First-principles data

Calculations on the (1 0 0) facet of rutile (titania) (7.0 Å thin film) with DFT (PBE) yield an average nearest-neighbour interatomic distance of 1.885 Å, a slab thickness between the outermost nuclei of 6.537 Å and a shortest interatomic distance of 1.856 Å.

With DFT (PBE), we obtain for the Te_Cl defect (site 2 of 3) in K4NaCl5 in No. 166 (1/15 substitution) a total spin moment ms of the cell of 1 Bohr magnetons and a highest spin magnetic moment among all atomic sites of 0.432 Bohr magnetons.

Calculations on the V_Sn^{0} defect in SnSi2Ge3 in No. 119 (calculated in a cell of 30 atoms) with RPBE yield a calculated HOMO-LUMO energy gap ΔEHL of 0.000 eV.

Calculations on BaSrHfZrO6 in P2/m with DFT (PBE) yield a mean nearest-neighbour (NN) distance of zirconium for a coordination number of 6 of 2.107 Å and a mean nearest-neighbour (NN) distance of hafnium for a coordination number of 6 of 2.099 Å.

Calculations on Na3OBr in Pm-3m with DFT (LDA) yield a harmonic mean of the directional hole effective masses of 1.279 m_0.

With WC, we obtain for a nanosheet of ScBiSb2Se2Te4 a CBM depth below vacuum of 4.43 eV.

With DFT (PBE), we obtain for the V_Hf^{0} defect in a sheet of hafnium disulphide (HfS2) (calculated in a cell of 36 atoms) a vertical distance between the top and bottom atoms of 3.978 Å, an avg. 1NN radial relaxation around the defect (+ outward, − inward) of -0.266 Å and a largest displacement magnitude among host-lattice atoms of 0.764 Å.

Calculations on CsSc3Au2Te6 in No. 12 with PET-OMat-S (machine-learned potential) yield a volume of 31.7 A^3/atom.

Calculations on the Fe_Ga defect (next to 1 In and 3 Se) in InGa3Se2S2 in No. 156 (1/12 substitution) with PBE+D3(BJ) yield an a-axis lattice constant of 3.767 Å, a cell parameter along the c axis of 15.60 Å, a mean distance between the dopant and its 4 nearest neighbours of 2.450 Å and a ΔV_atom/V_atom of -0.965 %.

Calculations on the (0 1 0) facet of TiIrO4 in No. 14 (7.3 Å thin film) with DFT (PBE) yield a work function φ of 6.08 eV.

With AM05, we obtain for the Ge_Ga defect (site 3 of 4) in Ga4Al3Sb7 in No. 8 (1/12 substitution) a calculated HOMO-LUMO energy gap ΔEHL of 0.000 eV.

Calculations on the (010) surface of alpha-V2O5 in Pmmn (17.5 Å film) with DFT (PBEsol) yield a CBM depth below vacuum of 5.63 eV. In the lab, V2O5 (Pmmn) shows an electron affinity of 6.46 eV.

With BLYP, we obtain for the V_Pb^{0} defect in galena (lead sulphide) in No. 225 (32-atom simulation cell, Pb-rich chemical potentials) (remark: doubtful: it includes the strain energy of another functional's geometry) a formation enthalpy of 1.67 eV.

With DFT (PBEsol), we obtain for the (1 0 0) facet of PdAg2 in No. 12 (8.5 Å thin film) a work function φ of 4.56 eV.

Calculations on Tl4In4ICl3Br4 in No. 107 with MACE-MPA-0 (machine-learned potential) yield a ΔEf of -0.88 eV per atom.

With SevenNet-l3i5 (machine-learned potential), we obtain for In2Ga3As3Sb2 in No. 160 a shear modulus (VRH average) of 17.60 GPa, a Young's modulus (Voigt–Reuss–Hill average) of 46.56 GPa, a stiffness matrix element C11 of 66.08 GPa, a stiffness matrix element C12 of 30.02 GPa, a stiffness matrix element C13 of 30.20 GPa and a stiffness matrix element C33 of 81.63 GPa.